Computed values

Task: estimate the LAK ΔSCF on r2SCAN geometries result for a Zn atom (neighbours O at 1.86, 1.94, 2.08 and 2.11 Å; nearest metal In at 3.02 Å; 2.69 Å from the defect) at an O vacancy (charge +2; the missing O was bonded to 1 In, 1 Ga and 1 Zn; nearest metals In at 2.6 Å, Zn at 2.7 Å, Zn at 2.8 Å, Ga at 2.9 Å and In at 3.1 Å) in a-InGaZnO4 cooled at a rate of 270 × 10¹² K/s (remark: not checked against measurements; a learned potential made the glass; includes a lasting rearrangement of the glass; without the cell's charged background, about 0.2 eV higher per unit of positive charge).
Answer: Zn 2p core-level binding energy shift relative to the Zn average in the defect-free film 0.68 eV